{"compound": "RbAuBr4", "space_group": "P21/c", "system": "at 300 K", "method": "r2SCAN+rVV10", "phononic part of the thermal conductivity [W/m·K]": 0.29, "kL (no isotope scattering) [W/m·K]": 0.29, "lattice thermal conductivity at a crystallite size of 100 nm [W/m·K]": 0.27, "thermal diffusivity α (lattice only) [mm²/s]": 0.24, "heat capacity at constant volume (Cv) [MJ/(m³ K)]": 1.24, "heat-capacity-weighted mean anharmonic linewidth relative to frequency (%)": 7.8}